- dissociation of adsorbed I2 into 2 I adatoms on the Si-terminated TaSi2(10-12) surface: rev-vdW-DF2 (remark: the saddle is mainly another motion than the bond's breaking) stretched I–I distance of the dissociating bond in the transition state 3.04 Å, magnitude of the TS imaginary frequency with the slab atoms held fixed 12 1/cm, net QTAIM charge on the adsorbate in the transition state -0.41 e, ZPE correction to the forward barrier 0.00 eV